First-principles data

Calculations on interstitial oxygen in amorphous InGaZnO4 quenched at 270 K/ps (charge -2, as an oxide ion, with O bonded to Zn at 1.95 Å, In at 2.05 Å, Ga at 2.08 Å, In at 2.21 Å) with r²SCAN (remark: a learned potential made the glass) yield a highest harmonic wavenumber of the defect's atoms, with the host held of 601 cm-1 and a Bader charge of that O of -1.28 e.
Calculations on one Cl atom replacing one O atom in amorphous In-Zn oxide (In:Zn atomic ratio 1:1) (charge -1, as a chloride ion, with two electrons trapped near it, with Cl bonded to Zn at 2.33 Å, Zn at 2.38 Å, In at 2.71 Å) with r²SCAN (remark: a learned potential made the glass; in a larger cell the conduction band may take its electrons) yield a highest harmonic wavenumber of the defect's atoms, with the host held of 261 cm-1 and a Bader charge of that Cl of -0.70 e.
Calculations on Cl interstitial in amorphous In-Ga-Zn-O (In:Ga:Zn = 2:2:1) (charge -1, as a chloride ion, with Cl bonded to Ga at 2.30 Å, In at 2.64 Å, In at 2.80 Å) with r²SCAN (remark: a learned potential made the glass) yield a highest harmonic wavenumber of the defect's atoms, with the host held of 309 cm-1 and a Bader charge of that Cl of -0.67 e.
With r²SCAN, we obtain for F on O's site in amorphous In-Ga oxide (In:Ga = 1:5) (charge +1, as a fluoride ion, with F bonded to Ga at 1.84 Å, In at 2.22 Å) (remark: a learned potential made the glass) a highest harmonic wavenumber of the defect's atoms, with the host held of 490 cm-1 and a Bader charge of that F of -0.77 e.
With r²SCAN, we obtain for one F atom replacing one O atom in amorphous In-Zn oxide (In:Zn atomic ratio 2:1) (charge +1, as a fluoride ion, with F bonded to In at 2.15 Å, In at 2.18 Å, In at 2.36 Å) (remark: a learned potential made the glass) a highest harmonic wavenumber of the defect's atoms, with the host held of 432 cm-1 and a Bader charge of that F of -0.80 e.
With r²SCAN, we obtain for one F atom replacing one O atom in amorphous In-Ga oxide (In:Ga atomic ratio 3:1) (charge -1, as a fluoride ion, with two electrons trapped near it, with F bonded to Ga at 1.98 Å, Ga at 2.21 Å, In at 2.24 Å) (remark: a learned potential made the glass; in a larger cell the conduction band may take its electrons) a highest harmonic wavenumber of the defect's atoms, with the host held of 367 cm-1 and a Bader charge of that F of -0.80 e.
With r²SCAN, we obtain for F on O's site in amorphous In-Ga-Zn oxide (In:Ga:Zn = 10:1:1) (charge +1, as a fluoride ion, with F bonded to In at 2.22 Å, In at 2.26 Å, In at 2.35 Å) (remark: a learned potential made the glass) a highest harmonic wavenumber of the defect's atoms, with the host held of 322 cm-1 and a Bader charge of that F of -0.80 e.
Calculations on an H2O impurity (one molecule, intact or as two OH) in amorphous 1:1:2 In-Ga-Zn oxide (charge 0, as two hydroxyls, with O bonded to Zn at 1.94 Å, Zn at 2.00 Å, In at 2.35 Å, and O bonded to Zn at 2.05 Å, In at 2.21 Å) with r²SCAN (remark: a learned potential made the glass) yield a highest harmonic wavenumber of the defect's atoms, with the host held of 3739 cm-1 and a mean Bader charge of that O of -1.25 e.
Calculations on interstitial O in amorphous Ga-Zn-O with an Ga/Zn atomic ratio of 5/1 (charge -2, as an oxide ion, with O bonded to Ga at 1.88 Å, Ga at 1.96 Å, Zn at 2.01 Å) with r²SCAN (remark: a learned potential made the glass) yield a highest harmonic wavenumber of the defect's atoms, with the host held of 610 cm-1 and a Bader charge of that O of -1.33 e.
With r²SCAN, we obtain for F on O's site in amorphous In-Ga oxide (In:Ga = 2:1) (charge +1, as a fluoride ion, with F bonded to Ga at 1.94 Å, Ga at 1.95 Å) (remark: a learned potential made the glass) a highest harmonic wavenumber of the defect's atoms, with the host held of 452 cm-1 and a Bader charge of that F of -0.79 e.
With r²SCAN, we obtain for one F atom replacing one O atom in amorphous In-Zn oxide (In:Zn atomic ratio 5:1) (charge -1, as a fluoride ion, with two electrons trapped near it, with F bonded to In at 2.19 Å, In at 2.20 Å) (remark: a learned potential made the glass; in a larger cell the conduction band may take its electrons) a highest harmonic wavenumber of the defect's atoms, with the host held of 361 cm-1 and a Bader charge of that F of -0.82 e.
With r²SCAN, we obtain for one N atom replacing one O atom in amorphous In-Ga oxide (In:Ga atomic ratio 1:2) (charge -1, as a nitride ion, with N bonded to Ga at 1.86 Å, Ga at 1.90 Å, Ga at 1.95 Å, Ga at 1.97 Å) (remark: a learned potential made the glass) a highest harmonic wavenumber of the defect's atoms, with the host held of 778 cm-1 and a Bader charge of that N of -1.67 e.
Calculations on Cl on O's site in amorphous In-Ga-Zn oxide (In:Ga:Zn = 2:1:1) (charge +1, as a chloride ion, with Cl bonded to In at 2.43 Å, In at 2.51 Å, In at 2.98 Å) with r²SCAN (remark: a learned potential made the glass) yield a highest harmonic wavenumber of the defect's atoms, with the host held of 358 cm-1 and a Bader charge of that Cl of -0.66 e.
With r²SCAN, we obtain for F interstitial in amorphous In-Ga-Zn-O (In:Ga:Zn = 1:1:4) (charge -1, as a fluoride ion, with F bonded to Zn at 1.93 Å, Zn at 2.15 Å) (remark: a learned potential made the glass) a highest harmonic wavenumber of the defect's atoms, with the host held of 368 cm-1 and a Bader charge of that F of -0.79 e.
Calculations on F on O's site in amorphous In-Ga-Zn oxide (In:Ga:Zn = 5:1:6) (charge -1, as a fluoride ion, with two electrons trapped near it, with F bonded to Zn at 2.03 Å, In at 2.26 Å, In at 2.38 Å) with r²SCAN (remark: a learned potential made the glass; in a larger cell the conduction band may take its electrons) yield a highest harmonic wavenumber of the defect's atoms, with the host held of 308 cm-1 and a Bader charge of that F of -0.81 e.
Calculations on Cl interstitial in amorphous In-Ga-Zn-O (In:Ga:Zn = 1:3:6) (charge -1, as a chloride ion, with Cl bonded to Ga at 2.49 Å, Zn at 2.53 Å, Zn at 2.70 Å) with r²SCAN (remark: a learned potential made the glass) yield a highest harmonic wavenumber of the defect's atoms, with the host held of 248 cm-1 and a Bader charge of that Cl of -0.69 e.